Computed values

Within DFT (PBEsol), LaYTa2O8 (lanthanum yttrium tantalum oxide) [C2] is found to have an avg. distance from Ta to its 4 NNs of 1.914 angstrom.